{"formula": "(V_O + F) near the interface of monolayer WS2 with an overlying amorphous HfO2 film", "case": "1.1 Å deep in a-HfO2, measured from interface 1", "xc": "r²SCAN+rVV10", "remark": "one site in one model; shallow levels aren't counted", "thermodynamically stable charge state over the entire 1L-WS2 band gap [e]": 1}